Formula, Space group, Theory, Density of states at the Fermi level [states/eV per atom]
InNSbTl, "P3m1, trigonal", GGA-PBE, 0.426